## rutile germanium oxide, Hg incorporated on the Ge sublattice, net spin 2 μB at charge 0 and 1 μB at charge -1
DD-r2SCAN results
remark: such values missed their lab check
emission FWHM at 0 K for electron capture in charge state 0: 0.62 eV
emission linewidth at 0 K for hole capture by the -1 charge state: 0.58 eV

## hexagonal lanthanum(III) oxide, complex formed by N incorporated on the O sublattice and Sr incorporated on the La sublattice, charge +3, at a 4-fold site of O, C1 but nearly Cs symmetry, local vibrational mode: the 3rd highest of 3, mostly of atoms other than the defect's N
r²SCAN results
remark: its lab check passed, but had no case like this
harmonic vibrational wavenumber: 649 1/cm
ν̃_harm (¹⁴N → ¹⁵N at the defect's N): 647 1/cm

## fluorinated monoclinic HfO<sub>2</sub>(001) with a bridging F coverage of 7.6 per nm², in which 3.8 O per nm² have been replaced by 2 F each, reaction O(surface) + F2(g) → 2 F(surface) + 1/2 O2(g), 1.05 nm² cell
HSE06//r2SCAN+rVV10 results
remark: not checked against measurements; the starting surface has a lower form
average reaction energy from zero to this coverage: -4.78 eV

## antipolar orthorhombic (Pbca) HfO<sub>2</sub> doped with 6.25 cat.% Sr, charge-compensated by oxygen vacancies on 3.12% of the O sites, clamped to the polar phase's (001) plane at -2% biaxial strain, in its own lowest orientation, one quasi-random Hf30Sr2O62 cell
HSE06 on r2SCAN+rVV10 geometries results
remark: not checked against measurements
highest occupied level relative to that of the polar Pca2_1 film, aligned at the anions: -0.17 eV
CBO with respect to the polar Pca21 film, aligned at the anions: 0.41 eV

## [Cr(C<sub>2</sub>H<sub>5</sub>O<sub>7</sub>P<sub>2</sub>)(OH)(H<sub>2</sub>O)<sub>3</sub>]- in aqueous media, octahedral, quartet, ligand bound by 2 phosphoryl O, protonated at alcohol O and phosphoryl O; ligand, in any protonation state: 1-hydroxyethane-1,1-diphosphonate
B3LYP-D4/C-PCM with no outer waters results
highest harmonic vibrational frequency: 3812 1/cm

## siloxane-bridged (0001) surface of α-quartz SiO<sub>2</sub>, initially bare, after substitution of 2 F for each of 1.4 O atoms per nm², removal of one surface atom as SiF4(g), 1.44 nm² cell
rev-vdW-DF2//r2SCAN+rVV10 results
remark: not checked against measurements; an upper bound
energy cost of removal at the easiest site found, with any ligands abstracted from the surface: 5.55 eV

## cubic zinc(II) sulfide, complex formed by Mg incorporated on the Zn sublattice and a Zn-site vacancy, in the lowest form on its migration path
r²SCAN results
remark: a rival form or path lies close; not checked against measurements
relaxation volume in charge state -2 with the Fermi level at the valence band maximum: -3.3 Å^3
trace of the relaxation volume tensor for q = -2, E<sub>F</sub> at the CBM: -22.0 Å^3

## amorphous indium-zinc oxide (2:1 In:Zn), O atom (neighbours Zn at 1.97 Å (which has 4 O), In at 2.15 Å (4 O), In at 2.22 Å (6 O), In at 2.34 Å (6 O); 2.69 Å from the defect) at an O vacancy (charge +2; the missing O was bonded to 3 In; nearest metals In at 2.0 Å, In at 2.5 Å, In at 3.4 Å, In at 3.5 Å and In at 3.7 Å)
LAK ΔSCF on r2SCAN geometries results
remark: not checked against measurements; a learned potential made the glass; without the cell's charged background, about 0.2 eV higher per unit of positive charge
O 1s chemical shift in binding energy, referenced to the average of all O sites in the defect-free film: 0.36 eV

## pristine AlN(10-10), ordered monolayer of the thiol C12H23F3S (R-SH → RS* + H*, R = 12,12,12-trifluorododecyl, H* on a surface anion), 3.24 molecules per nm², 1 per cell
rev-vdW-DF2 results
remark: this kind of calculation missed its lab check; such tilts were far too large
cant angle of the chains from the surface normal: 52 degrees

## the aqueous oxidation of the Si-Si bond of SiH2(SiH3)-SiH3 (a cluster model of silicon) by H2O2, 1 further explicit water, etchant at 1 mol/L, multistep oxidation
ωB97M-V/C-PCM//B3LYP-D4 results
remark: this method missed its lab check; the change with temperature is unreliable
per-bond log10 TST rate (rate in s⁻¹) for 1 M etchant at T = 80 °C: -10.6

## amorphous indium-zinc oxide (1:2 In:Zn), O atom (bonded to 3 In and 1 Zn; 3.58 Å from the defect) at interstitial H (charge -1; as H on metal; nearest metals Zn at 1.9 Å, In at 1.9 Å, Zn at 1.9 Å, Zn at 3.2 Å and Zn at 3.2 Å)
HSE06 on r2SCAN geometries results
remark: such values missed their lab check; a learned potential made the glass; usually not the lowest form at this charge; includes a lasting rearrangement of the glass
¹⁷O NMR quadrupolar coupling parameter C_Q: -2.53 MHz

## gas-phase ligand exchange between InCl<sub>3</sub> and Ga(CH<sub>3</sub>)<sub>3</sub> to form In(CH<sub>3</sub>)Cl<sub>2</sub> and Ga(CH<sub>3</sub>)<sub>2</sub>Cl
ωB97X-D3(BJ) results
In-C bond length in the first product (bond formed by the reaction): 2.11 Å
Mayer bond order between the newly bonded In and C atoms in the first product: 1.08
partial atomic charge (Hirshfeld) on In in product 1: 0.64 e
Ga-Cl bond length in the second product (bond formed by the reaction): 2.17 Å
Mayer's bond order for the new gallium-chlorine bond in the second-listed product: 1.04
q(Ga) (Hirshfeld, second product): 0.53 e

## polar orthorhombic (Pca21) Hf<sub>0.5</sub>Zr<sub>0.5</sub>O<sub>2</sub> with Ba on 3.12% of the cation sites and W on 3.12% of the cation sites, stress-free, one quasi-random Hf15Zr15BaWO64 cell, single domain, axis 1 the long one and 3 along the polarization as counted from fluorite
HSE06 results
remark: not checked against measurements
piezoelectric coefficient d<sub>33</sub>: -3.3 pm/V
piezoelectric coefficient d<sub>31</sub>: -16.5 pm/V
piezoelectric coefficient d<sub>32</sub>: -0.7 pm/V
piezoelectric coefficient d<sub>15</sub>: -8.7 pm/V
piezoelectric coefficient d<sub>24</sub>: 6.2 pm/V
effective piezoelectric coefficient d33,f of a clamped film along c: -5.86 pm/V

## gaseous Mo(NtBu)Br, name: bromo(tert-butylimido)molybdenum
binary-encounter-Bethe (BEB) theory on G0W0 levels//ωB97X-D3(BJ) results
remark: not checked against measurements
total electron ionization cross section at 10 eV: 0.388 Å²
total electron ionization cross section at 12 eV: 1.80 Å²
total electron ionization cross section at 15 eV: 4.82 Å²
total electron ionization cross section at 20 eV: 10.3 Å²
total electron ionization cross section at 30 eV: 17.5 Å²
total electron ionization cross section at 50 eV: 22.9 Å²

## Ir(111), with a quarter layer of O in fcc hollows (2×2), band of the antisymmetric Ru-C stretch of CH bonded to two C and Ru (mixed with the symmetric Ir-C stretch of CH bonded to two C and Ir; skeletal bend at CH bonded to two C and Ru; 2 modes per cell) at the reacting site after the step RuCp2 → Ru(C5H5)* + C5H5*, 1.0 nm² cell
rev-vdW-DF2 results
remark: the product may have lower forms
bond length averaged over the stretching bonds: 2.201 Å

## initially bare Au(111), after adsorbing 4.6 O per nm², reaction 1/2 O2(g) → O(surface), 0.87 nm² cell
r2SCAN+rVV10 results
remark: this method missed its lab check; a rebuilt layer, which a real surface needn't reach
average reaction energy from zero to this coverage: -0.14 eV
mean ΔE<sub>rxn</sub> from 3.4 nm⁻² up to this coverage: -0.17 eV

## Pt(MeCp)Me3 adsorbed on Si(111), with one Cl on each top Si atom, coverage 0.87 per nm², intact
RPBE-D3//r2SCAN+rVV10 results
remark: not checked against measurements
energy of adsorption, negative when adsorption is favorable: -0.48 eV

## pristine platinum (111) substrate, C atom (in C12H9Co2O6; bonded to 4 C) of reacted dicobalt hexacarbonyl tert-butylacetylene (split into C12H9Co2O6 (on Pt) and H (on Pt)), coverage 0.94 per nm²
r2SCAN ΔSCF on r2SCAN+rVV10 geometries results
remark: not checked against measurements; other products may be lower
core-level C 1s binding-energy shift (relative to C bonded to 4 C in gaseous CCTBA, after adding the adsorbate-free surface's work function): -1.11 eV
initial-state part of the C 1s shift (relative to C bonded to 4 C in gaseous CCTBA, after adding the adsorbate-free surface's work function): 0.68 eV
final-state (screening) part of the C 1s shift (relative to C bonded to 4 C in gaseous CCTBA, after adding the adsorbate-free surface's work function): -1.79 eV

## stannic sulfide (P-3m1), 1T polytype, in tension along [10-10], other stresses relaxed
r2SCAN+rVV10 results
remark: not checked against measurements; approximate; only a few wavevectors were tested
critical true stress σ<sub>c</sub> (phonon instability occurs first): 10.1 GPa
engineering strain at which the crystal first becomes unstable in tension: 12.5 %

## regular O atom (as a self-trapping site) near the interface of amorphous Al2O3 on amorphous InGa3Zn2O8, 5.8 Å into the amorphous InGa3Zn2O8 from interface 1, at a site bonded to 1 Ga + 2 In
HISS results
remark: one site in one model; shallow levels aren't counted
q for E<sub>VBM</sub> ≤ E<sub>F</sub> ≤ E<sub>CBM</sub> in a-InGa<sub>3</sub>Zn<sub>2</sub>O<sub>8</sub>: 0.00 e

## a-HfO<sub>2</sub>/a-SiO<sub>2</sub> stack, Hf atom (bonded to 1 H at 1.90 Å and 6 O at 1.98 to 2.50 Å; bonded to the added H; 3.5 Å into the amorphous HfO2 from the interface) at interstitial H (charge -1; 2.9 Å into the amorphous HfO2 from the interface) in a stack
HSE06 ΔSCF results
remark: atoms' shifts narrowly missed their lab check; one small model of the interface; includes a wider rearrangement of the stack; the frozen core made Hf's shifts 21% too large in test molecules
Hf 4f XPS peak shift toward higher binding energy from the average position inside the amorphous HfO<sub>2</sub> before the defect is introduced: -0.49 eV

## a-InGaZnO<sub>4</sub> obtained at a quenching rate of 270 K ps⁻¹, O atom (neighbours Ga at 1.84 Å (which has 4 O), Zn at 1.97 Å (4 O), In at 2.08 Å (6 O)), defect-free, quenched sample 6, 1 eV broadening, energy scale calibrated to ZnO's measured peak
r2SCAN with half a core hole results
remark: such values missed their lab check; a learned potential made the glass
oxygen K-edge XAS onset (0.25 Mb cross-section threshold): 531.73 eV
O K-edge absorption centroid position in the 528–548 eV window: 539.19 eV
E<sub>peak</sub> (O K-edge XAS, peak 1 of 3): 534.4 eV
absorption peak position E<sub>peak</sub> at the O K edge (peak 2 of 3): 538.0 eV
O K-edge absorption peak energy (3rd of 3 peaks): 544.6 eV

## Al(CH3CH(CH2)CH3)Cl2 adsorbed on Al-terminated Ni2Al3(10-11)
r2SCAN+rVV10//rev-vdW-DF2 results
remark: the same calculation in rev-vdW-DF2 missed its lab check on binding energies
adsorption free energy in the harmonic approximation at 200 °C and 10 Pa: -1.20 eV
adsorption free energy in the harmonic approximation at 300 °C and 10 Pa: -0.91 eV
adsorption free energy in the harmonic approximation at 400 °C and 10 Pa: -0.63 eV

## amorphous gallium-zinc oxide (1:5 Ga:Zn), O atom (bonded to 1 Ga and 2 Zn; 3.54 Å from the defect) at an O vacancy (charge 0; the missing O was bonded to 1 Ga and 2 Zn; nearest metals Zn at 1.6 Å, Zn at 1.6 Å, Ga at 1.6 Å, Zn at 3.2 Å and Zn at 3.4 Å)
r²SCAN results
remark: such values missed their lab check; a learned potential made the glass
¹⁷O NMR quadrupolar coupling parameter C_Q: 4.23 MHz
EFG asymmetry parameter η: 0.23

## wurtzite gallium mononitride, complex formed by Be incorporated on the Ga sublattice and an interstitial F atom, charge -1, Cs symmetry, local vibrational mode: the 3rd highest of 7, mostly of atoms other than the defect's F and Be
PBEsol at r2SCAN's lattice results
remark: may lie within the host's longitudinal optical band
harmonic vibrational wavenumber: 727 1/cm

## amorphous In-Ga oxide (In:Ga = 2:1), O atom (bonded to 3 In and 1 Ga; to 2 In and 1 Ga without the defect; 2.74 Å from the defect) at an O vacancy with one H 2.6 Å away (charge -1; as H on metal; the missing O was bonded to 2 In and 1 Ga; the metals nearest to the vacant site are In at 1.4 Å, In at 1.9 Å, Ga at 2.2 Å, In at 3.4 Å and In at 3.4 Å)
HSE06 on r2SCAN geometries results
remark: such values missed their lab check; a learned potential made the glass; metals trap two of the electrons, and in HSE06 such forms are almost never as stable as charge +1; the sign means little, as η is near 1
¹⁷O NMR quadrupolar coupling parameter C_Q: 2.87 MHz

## gaseous Mn(iPr-amd)2, name: bis(N,N'-diisopropylacetamidinato)manganese
PBE0-D3(BJ)//ωB97X-D3(BJ) results
remark: not checked against measurements
VIE: 6.55 eV
adiabatic ionization energy (AIE): 5.92 eV

## zirconium boride (P6/mmm), Cl at a vacancy trap on the B sublattice, Cl next to 3 B and 6 Zr
r²SCAN results
shortest Cl-B interatomic distance: 2.18 Å
shortest Cl-Zr interatomic distance: 2.59 Å
off-centre distance of chlorine from the closest ideal boron site (vacated): 0.00 Å

## NH<sub>2</sub>/NH-terminated β-Si<sub>3</sub>N<sub>4</sub>(0001) (6.0 and 6.0 nm⁻², respectively), reaction N-H* + TiCp(NMe2)3 → N-Ti(C5H5)(NMe2)2* + HNMe2 (first ligand exchange), 1.50 nm² cell
HSE06-D3(BJ)//r2SCAN+rVV10 with a ωB97M-V cluster correction results
remark: r2SCAN+rVV10 missed its lab check on barriers; includes a rearrangement after desorption
effective barrier with desorption included (largest climb from any state to a later one along the reaction path): 1.60 eV

## w-Zn<sub>0.67</sub>Mg<sub>0.33</sub>O with 2.08% Zr and 2.08% compensating vacancies on the cation sublattice, stress-free, one quasi-random Zn30Mg16ZrO48 cell, uniform polarization reversal through the layered hexagonal structure
LDA results
remark: the same calculation in r2SCAN+rVV10 missed its lab check; real films switch at far lower fields
intrinsic switching field from the maximum slope of the energy path, forward: 5.7 MV/cm
backward-switching intrinsic E<sub>c</sub>, from the steepest gradient of the energy–polarization path: 8.1 MV/cm

## TiSi2 (Fddd), free-standing 0.87 nm thick (111) film, with a the shortest axis and c the longest, 14 atomic layers, both faces Si-terminated and cut 0.28 Å above the next Si layer, with 4.4 N atoms/nm² adsorbed in an ordered layer on the top face, 300 K, current along [10-1]
RPBE on rescaled r2SCAN geometries results
remark: not checked against measurements
Sharvin conductance per unit width with E<sub>F</sub> shifted by -0.2 eV: 4.68 G₀/nm
Sharvin conductance per unit width with E<sub>F</sub> shifted by -0.1 eV: 4.29 G₀/nm
Sharvin conductance per unit width with E<sub>F</sub> shifted by +0.1 eV: 3.82 G₀/nm
Sharvin conductance per unit width with E<sub>F</sub> shifted by +0.2 eV: 3.78 G₀/nm

## (10-14) MgCl<sub>2</sub>, ligand transfer Cl* + HI → I* + HCl, which hands I to a top Mg atom (originally bonded to 5 Cl), 1.56 nm² cell
r2SCAN+rVV10 results
remark: not checked against measurements
adsorption energy before reaction (negative if bound): -0.33 eV
reaction energy ΔE = E(separated products) − E(separated reactants): 0.12 eV
reaction energy from the separated reactants to the adsorbed products, before desorption: 0.27 eV